{"formula": "triclinic InGa3S5(11-2) slab", "sg": "#1", "xc": "r²SCAN+rVV10", "E_surf [J/m2]": 0.5}
{"formula": "orthorhombic Ba6Mg7F26(011) slab", "sg": "#71", "xc": "r²SCAN+rVV10", "E_surf [J/m2]": 0.8}
{"formula": "orthorhombic InCl (indium(I) chloride)", "sg": "#63", "case": "(101) face", "xc": "DFT (r2SCAN)", "E_surf [J/m2]": 0.1}
{"formula": "tetragonal V7Ir(110) slab", "sg": "#139", "xc": "DFT (r2SCAN)", "E_surf [J/m2]": 3.2}
{"formula": "Fe3Al4N5", "sg": "C222", "case": "(131) surface", "xc": "DFT (r2SCAN)", "E_surf [J/m2]": 2.1}
{"formula": "cubic MnFe3Co4(100) slab", "sg": "#229", "xc": "DFT (r2SCAN)", "E_surf [J/m2]": 2.9}
{"formula": "layered hexagonal MgMoN2(10-14) slab", "xc": "DFT (r2SCAN)", "E_surf [J/m2]": 2.9}
{"formula": "orthorhombic Mg6Rh(111) slab", "sg": "#63", "xc": "DFT (r2SCAN)", "E_surf [J/m2]": 0.9}
{"formula": "Ti4Os5Ge", "sg": "P21/m", "case": "(221) surface", "xc": "DFT (r2SCAN)", "E_surf [J/m2]": 2.9}
{"formula": "hexagonal La4Ni17Ru3(11-20) slab", "sg": "#189", "xc": "DFT (r2SCAN)", "E_surf [J/m2]": 1.8}
{"formula": "orthorhombic Ni3Ga2GeSi3(101) slab", "sg": "#59", "case": "non-spin-polarized", "xc": "DFT (r2SCAN)", "E_surf [J/m2]": 1.2}
{"formula": "HgIn6Te4", "sg": "P-1", "case": "(10-1) surface", "xc": "r²SCAN+rVV10", "remark": "perhaps lowered by a distortion", "E_surf [J/m2]": 0.4}
{"formula": "cubic VW(310) slab", "sg": "#221", "xc": "DFT-PBEsol", "E_surf [J/m2]": 3.6}
{"formula": "K3Al5Te8", "sg": "C2", "case": "(100) surface", "xc": "r²SCAN+rVV10", "E_surf [J/m2]": 0.4}
{"formula": "Ba2HfZrO6", "sg": "Fm-3m", "case": "(100) surface", "xc": "DFT (r2SCAN)", "E_surf [J/m2]": 1.2}
{"formula": "monoclinic Tl2MgB4O10(011) slab", "sg": "#14", "xc": "DFT (r2SCAN)", "E_surf [J/m2]": 1.1}